At the RPBE//rev-vdW-DF2 level, the reaction COOH* → CO2* + H* on Al/Sc-terminated Al3Sc(111) (remark: not checked against measurements) shows a surface reaction energy ΔE, each adsorbate in its own cell of -0.54 eV.
According to transition-state theory on HSE06-D3(BJ)//r2SCAN+rVV10, the etch step (*O)3SiF + MeOH(g) → (*O)2SiF(OCH3) + *OH (MeOH breaking the Si-O back bond) on α-cristobalite SiO2(101) with 4.9 single silanols per nm² (1.63 nm² cell) (remark: r2SCAN+rVV10 missed its lab check on barriers; a higher saddle may lie on the way) has a log₁₀ of the barrier-crossing rate (s⁻¹ per free site) from the gas phase at 250 °C and 1 Torr of -7.1, a log₁₀ of the barrier-crossing rate (s⁻¹ per free site) from the gas phase at 600 °C and 1 Torr of -3.5, a decadic logarithm of the barrier-crossing rate constant in s⁻¹ from the adsorbed state at 25 °C of -13.5, a decadic logarithm of the barrier-crossing rate constant in s⁻¹ from the adsorbed state at 250 °C of -2.5 and a decadic logarithm of the barrier-crossing rate constant in s⁻¹ from the adsorbed state at 600 °C of 3.3.
According to r2SCAN+rVV10, Y-doped rutile TiO$_{2}$ with 2 Y replacing Ti and 2 interstitial H per 8 formula units (lowest arrangement found, stress-free, space group Ima2, the ideal rutile cell's axes a ≤ b) (remark: not checked against measurements; undoped rutile TiO2 comes out much too soft; includes local shifts around the defects) has an average Ti polar off-centering along a of 0.028 angstrom, an average polar displacement of Ti along b of 0.028 angstrom, an average Ti polar off-centering along c of 0.000 angstrom and an ionic polarization P$_{ion}$ (nominal charges) of 4.9 μC cm⁻².
According to r2SCAN+rVV10//rev-vdW-DF2, SiF adsorbed on Si-terminated C54-TiSi2(111) precovered with 17.6 Si per nm² (1.36 nm² cell) (remark: the same calculation in rev-vdW-DF2 missed its lab check on clean surfaces; the surface itself rearranges; the layer rearranges into a lower form than its reference; the layer has a lower arrangement that the search missed; the search may have missed a lower arrangement of the layer) has a ΔE$_{form}$ with HF, SiH$_{4}$ and H$_{2}$ gases as the energy reference of -1.65 eV.
According to TASK on r2SCAN geometries, the anti-phase boundary on the (110) plane in GaAs (F$\bar{4}$3m) (one fault every 30 Å, translated parallel to the plane from the ideal position, stretched 2% along both in-plane axes) (remark: not checked against measurements) has a theoretical band gap of the perfect crystal of 1.237 eV.
According to r2SCAN + Boltzmann transport with a constant mean free path, Mo$_{6}$SbS$_{8}$ (R$\bar{3}$) (after r2SCAN structural relaxation) (remark: this method missed its lab check; so anisotropic that a polycrystal's value can lie far from the mean) has an effective carrier density derived from the magnitude of the averaged Hall coefficient at 295 K of 0.786 ×10²² cm⁻³ and a μ$_{H}$/λ at 295 K (mean free path λ in nm) of 1.82 cm²/(V s).
At the PBE0-D3(BJ)//ωB97X-D3(BJ) level, the removal of one fluorine atom from an isolated CHF$_{2}$CF$_{2}$CHF$_{2}$ molecule to leave CHF$_{2}$CFCHF$_{2}$ (parent molecule: 1,1,2,2,3,3-hexafluoropropane) (remark: not checked against measurements) shows a bond cleavage energy at 0 K of 4.83 eV.
According to transition-state theory on rev-vdW-DF2//r2SCAN+rVV10 (no better than guessing on published processes), the initial uptake of MoCl5 after the inhibitor 1,3-diisopropylimidazol-2-ylidene (100 Pa; a full layer wherever it stays) on bare W(110) versus amorphous Si$_{3}$N$_{4}$ with 4.3 NH$_{2}$ and 4.3 NH per nm² (precursor pressure of 10 Pa) (remark: this method missed its lab check on sticking probabilities; first steps on ideal surfaces, not a film's selectivity; one patch of a glass that a learned potential made; the limits are for a further step that takes 1 s or no time; the slab has a lower form; this approach missed its lab check on selectivity; uptake on Si3N4 may be too high; uptake on W(110) may be too high) has a lower bound on log10 of the ratio of uptake rates, W(110) to Si$_{3}$N$_{4}$, at 550 °C of 0.4 and an upper bound on log10 of the uptake-rate ratio, W(110) to Si$_{3}$N$_{4}$, at 550 °C of 1.4.
At the rev-vdW-DF2//r2SCAN+rVV10 level, the reaction N-H* + MoO2Cl2 → N-MoO2Cl* + HCl at a full inhibitor layer of benzotriazole (bound by benzotriazole + NH2* → C6H4N3* + NH3; 3.4 per nm²) on non-crystalline Si$_{3}$N$_{4}$ with 4.3 surface NH$_{2}$ and 4.3 surface NH per square nanometer (1.16 nm² periodic slab model) (remark: not checked against measurements; its edge-sharing tetrahedra may be unusually reactive; one patch of a glass that a learned potential made; other bonds change too; the by-product is still bonded; the slab has a lower form) shows an energy of reaction for forming the intermediate from isolated reactants (by-product not yet released) of -0.07 eV.
According to HSE06, an Au-on-Zr substitution ($\mathrm{Au_{Zr}}$) in ordered Hf$_{0.5}$Zr$_{0.5}$O$_{2}$ (P2$_{1}$) (atomically ordered alloy) has a q$_{max}$ (stable charge states) of 1 e and a lowest thermodynamically stable charge state of -3 e.
At the ωB97M-V//ωB97X-D3(BJ) (ωB97X-V for some structures) level, the gas-phase addition MoOCl4 + CH3OH → Mo(CH3O)(OH)Cl4 (remark: not checked against measurements) shows a ΔH‡ (298 K, singlet path, vs. separated reactants) of 96.3 kJ mol⁻¹.
At the HSE06 level, a S-on-N substitution ($\mathrm{S_{N}}$) in BN (F$\bar{4}$3m) (defect charge of +1) shows a S–B distance to the 4 nearest B neighbors of 1.77 angstrom and a S–B stretching force constant for the 4 nearest B neighbors of 18.5 eV/Å².
According to LAK on r2SCAN geometries, an O atom (bonded to 3 In at 2.04 to 2.15 Å) in amorphous oxide of In and Zn in the atomic ratio 2:1 (defect-free, melt-quenched sample 1) (remark: such values missed their lab check; a learned potential made the glass) has a ¹⁷O NMR quadrupolar coupling parameter C_Q of 4.20 MHz.
At the HSE06 (relaxed in HSE06) level, the F_O defect in a-In-Ga-Zn-O with a cation ratio of In:Ga:Zn = 1:3:2 (O site originally coordinated by two Ga (1.82, 1.83 Å) and one Zn (1.99 Å), Fermi level at the CBM, referenced to ½F$_{2}$ and ½O$_{2}$) (remark: a learned potential made the glass; not checked against measurements; one site in one model) shows a charged-state formation energy (q = +1) of 0.13 eV.
According to PBEsol on HSE06 geometries, Ge on Zr's site in monoclinic ZrO2 (P21/c) (charge -1, spin 1/2, about C1 symmetry, nucleus: O with 3 Zr at 2.10 to 2.17 Å, 2.57 Å from the atom with the most spin) (remark: this charge is never the stable one) has a ¹⁷O hyperfine coupling (A$_{xx}$ + A$_{yy}$ + A$_{zz}$)/3 of -47.8 MHz, a ¹⁷O anisotropic HFCC A$_{aniso}$ (A∥ = A$_{iso}$ + 2A_aniso) of -9.25 MHz, a ¹⁷O quadrupole coupling constant of 0.60 MHz and a ∫(ρ↑ − ρ↓) dV over the atom's Voronoi cell of 0.073 electrons.
According to DD-RSH-CAM, bismuth replacing aluminum in α-Al2O3 (R-3c) (remark: a charge may not be stable) has a lowest thermodynamically stable charge state of -4 e.